According to HSE, Hf2GeSb3 (P-4m2) has a calculated band gap of 0.00 eV.
At the EAM (force field) level, TaMoNiAl (F-43m) shows a lowest optical phonon at the zone centre (negative if imaginary) of 154.4 cm⁻¹.
According to r²SCAN, Cd2Zn2TeS3 (Cm) has an energy of formation of -0.77 eV/atom.
At the DD-r2SCANH level, NaYSSe (R3m) shows a calculated smallest direct gap of 4.282 eV.
According to HSE, β-gallium sesquioxide has an energy of formation of -1.96 eV/atom. When Ga2O3 (C2/m) is measured, the formation enthalpy is -2.258 eV/atom (β, 298 K).
At the WC level, MgLa2Al7 (P-4m2) shows a calculated band gap of 0.00 eV.
According to AM05, La2Pd2O5 (P42/m) has a calculated smallest direct gap of 1.258 eV.
According to DFT-LDA, CdI2-type zirconium(IV) telluride (remark: without LO-TO splitting) has a top optical phonon of 223 cm-1.
At the PET-MAD-S 1.6 (machine-learned potential) level, WRuCu2 (Cmcm) (remark: without LO-TO splitting) shows a top optical phonon of 248 cm-1.
At the HSE level, Hf2NbV5S12 (P1) shows a longest distance from Nb to its first shell of neighbours of 2.893 Å.
According to PBEsol+DMFT, Zr2V2CN3 (Pm) has a largest lasting moment of a d shell in the paramagnet of 0.427 μB, a largest instantaneous moment of a d shell of 1.812 μB and a mass enhancement of the quasiparticles of 1.435.
At the SOGGA level, Ba2PdCuP2 (Amm2) shows a volume of 22.7 Å³/atom.